Simulation summary

r2SCAN ΔSCF on r2SCAN+rVV10 geometries gives a surface Si atom (bonded to 3 Si, and to Mo of the adsorbate; 0.1 Å below the adsorbate-free surface's top heavy atom) beside reacted Mo(CO)6 (split into C5MoO5 (on Si) and CO (on Si)) on unpassivated silicon (100) in the p(2×2) tilted-dimer structure (coverage 0.85 × 10¹⁴ cm⁻²) (remark: its lab check passed, but had no case like this; other products may be lower) a core-level Si 2p3/2 binding energy (from the vacuum level of the adsorbate-free surface, calibrated to one measured line) of 104.46 eV, a core-level Si 2p3/2 binding-energy shift (relative to the substrate's own line) of 0.22 eV, an initial-state part of the Si 2p3/2 shift (relative to the substrate's own line) of 0.28 eV and a final-state (screening) part of the Si 2p3/2 shift (relative to the substrate's own line) of -0.06 eV.